DFT results

[r²SCAN] CuCrHfS4 (Imma): volume per atom = 19 Å³ per atom
[r²SCAN] vacancy-ordered double perovskite Cs2ZrBr6 (Fm-3m): volume per atom = 37 Å³ per atom
[r²SCAN] OsO₃ (osmium trioxide) (Fd-3m, No. 227): volume per atom = 16 Å³ per atom
[r²SCAN] Gd₂MgGeO₆ (P2₁/c, No. 14): volume per atom = 11 Å³ per atom